{"compound": "tetragonal Co₃Ni₂", "space_group": "P4/mmm", "method": "r2SCAN", "ε2 at 0.5 eV excluding the intraband (Drude) term": 63, "ε2 at 0.75 eV excluding the intraband (Drude) term": 47, "ε2 at 1 eV excluding the intraband (Drude) term": 33, "ε2 at 1.25 eV excluding the intraband (Drude) term": 27, "ε2 at 1.5 eV excluding the intraband (Drude) term": 24, "ε2 at 2 eV excluding the intraband (Drude) term": 22}
{"compound": "orthorhombic Mg₅Au₂In₂", "space_group": "Cmce", "method": "r2SCAN", "ε2 at 3 eV excluding the intraband (Drude) term": 4.8, "ε2 at 5 eV excluding the intraband (Drude) term": 2.0}
{"compound": "tetragonal Nb₂Pd₉Te", "space_group": "P4/mmm", "method": "r2SCAN", "ε2 at 0.5 eV excluding the intraband (Drude) term": 48, "ε2 at 0.75 eV excluding the intraband (Drude) term": 36, "ε2 at 1 eV excluding the intraband (Drude) term": 39, "ε2 at 1.25 eV excluding the intraband (Drude) term": 46, "ε2 at 1.5 eV excluding the intraband (Drude) term": 41, "ε2 at 2 eV excluding the intraband (Drude) term": 33}
{"compound": "tetragonal Hf₂ZrNbN", "space_group": "P4/mmm", "method": "r2SCAN", "ε2 at 0.5 eV excluding the intraband (Drude) term": 22, "ε2 at 0.75 eV excluding the intraband (Drude) term": 31, "ε2 at 1 eV excluding the intraband (Drude) term": 36, "ε2 at 1.25 eV excluding the intraband (Drude) term": 35, "ε2 at 1.5 eV excluding the intraband (Drude) term": 33, "ε2 at 2 eV excluding the intraband (Drude) term": 20}
{"compound": "cubic Y₆Mg₂₃As", "space_group": "Fm3̄m", "method": "r2SCAN", "ε2 at 3 eV excluding the intraband (Drude) term": 7.6, "ε2 at 5 eV excluding the intraband (Drude) term": 3.1}
{"compound": "orthorhombic Cu₆ZnAl₅", "space_group": "Immm", "method": "r2SCAN", "ε2 at 0.5 eV excluding the intraband (Drude) term": 18, "ε2 at 0.75 eV excluding the intraband (Drude) term": 31, "ε2 at 1 eV excluding the intraband (Drude) term": 30, "ε2 at 1.25 eV excluding the intraband (Drude) term": 38, "ε2 at 1.5 eV excluding the intraband (Drude) term": 45, "ε2 at 2 eV excluding the intraband (Drude) term": 38}
{"compound": "orthorhombic LaY₄Te₅", "space_group": "Immm", "method": "r2SCAN+rVV10", "ε2 at 0.5 eV excluding the intraband (Drude) term": 7.6, "ε2 at 0.75 eV excluding the intraband (Drude) term": 3.6, "ε2 at 1 eV excluding the intraband (Drude) term": 2.6, "ε2 at 1.25 eV excluding the intraband (Drude) term": 2.3, "ε2 at 1.5 eV excluding the intraband (Drude) term": 2.6, "ε2 at 2 eV excluding the intraband (Drude) term": 2.8}
{"compound": "CoNi", "space_group": "Pmma", "method": "r2SCAN", "ε2 at 3 eV excluding the intraband (Drude) term": 13, "ε2 at 5 eV excluding the intraband (Drude) term": 3.9}
{"compound": "MgFe2B4", "space_group": "Immm", "method": "r2SCAN", "ε2 at 3 eV excluding the intraband (Drude) term": 12, "ε2 at 5 eV excluding the intraband (Drude) term": 8.3}
{"compound": "hexagonal YZr₂B₆", "space_group": "P6/mmm", "method": "r2SCAN", "ε2 at 0.5 eV excluding the intraband (Drude) term": 5.8, "ε2 at 0.75 eV excluding the intraband (Drude) term": 8.8, "ε2 at 1 eV excluding the intraband (Drude) term": 6.9, "ε2 at 1.25 eV excluding the intraband (Drude) term": 8.6, "ε2 at 1.5 eV excluding the intraband (Drude) term": 12, "ε2 at 2 eV excluding the intraband (Drude) term": 16}
{"compound": "orthorhombic Ti₃CrAl₂", "space_group": "Cmmm", "method": "r2SCAN", "ε2 at 0.5 eV excluding the intraband (Drude) term": 39, "ε2 at 0.75 eV excluding the intraband (Drude) term": 36, "ε2 at 1 eV excluding the intraband (Drude) term": 33, "ε2 at 1.25 eV excluding the intraband (Drude) term": 30, "ε2 at 1.5 eV excluding the intraband (Drude) term": 33, "ε2 at 2 eV excluding the intraband (Drude) term": 32}
{"compound": "Tl2GaF8", "space_group": "C2/m", "method": "r2SCAN", "ε2 at 3 eV excluding the intraband (Drude) term": 0.00, "ε2 at 5 eV excluding the intraband (Drude) term": 1.8}
{"compound": "rhombohedral Sc₄Pt₃Zn", "space_group": "R3̄m", "method": "r2SCAN", "ε2 at 0.5 eV excluding the intraband (Drude) term": 82, "ε2 at 0.75 eV excluding the intraband (Drude) term": 41, "ε2 at 1 eV excluding the intraband (Drude) term": 20, "ε2 at 1.25 eV excluding the intraband (Drude) term": 14, "ε2 at 1.5 eV excluding the intraband (Drude) term": 9.5, "ε2 at 2 eV excluding the intraband (Drude) term": 6.4}
{"compound": "tetragonal Sr₂Ag", "space_group": "I4/mcm", "method": "r2SCAN", "ε2 at 3 eV excluding the intraband (Drude) term": 2.5, "ε2 at 5 eV excluding the intraband (Drude) term": 1.8}
{"compound": "tetragonal Y₂Pd₃GaSn₄", "space_group": "P4̄m2", "method": "r2SCAN", "ε2 at 0.5 eV excluding the intraband (Drude) term": 45, "ε2 at 0.75 eV excluding the intraband (Drude) term": 34, "ε2 at 1 eV excluding the intraband (Drude) term": 25, "ε2 at 1.25 eV excluding the intraband (Drude) term": 22, "ε2 at 1.5 eV excluding the intraband (Drude) term": 24, "ε2 at 2 eV excluding the intraband (Drude) term": 23}
{"compound": "monoclinic ZrTaC", "space_group": "C2/m", "method": "r2SCAN", "ε2 at 0.5 eV excluding the intraband (Drude) term": 44, "ε2 at 0.75 eV excluding the intraband (Drude) term": 27, "ε2 at 1 eV excluding the intraband (Drude) term": 24, "ε2 at 1.25 eV excluding the intraband (Drude) term": 20, "ε2 at 1.5 eV excluding the intraband (Drude) term": 20, "ε2 at 2 eV excluding the intraband (Drude) term": 18}